PBEsol on HSE06 geometries run on wurtzite aluminum nitride [P6₃mc], Li_Al-Li_Al complex, charge -1, spin 1/2, about C1 symmetry, nucleus: N with 4 Al at 1.88 to 1.90 Å, 3.48 Å from the atom with the most spin (remark: the ground state is unsure) finished: isotropic ¹⁴N hyperfine coupling a = 4.79 MHz, axial ¹⁴N hyperfine coupling b (A∥ = a + 2b) = 1.54 MHz, quadrupole coupling eQVzz/h of ¹⁴N = 0.15 MHz, net spin on the atom (in its Voronoi cell) = 0.029 electrons